1. FrLiMgTe₂(100) (I4̄m2), thickness t = 13.9 Å: PBEsol ionization potential 4.6 eV
2. Zr₄RuRh(101) (P4/mmm), thickness t = 12.5 Å: r2SCAN mean distance to the nearest neighbour 2.719 Å, distance between the film's outermost nuclei 11.51 Å, shortest distance between two atoms 2.511 Å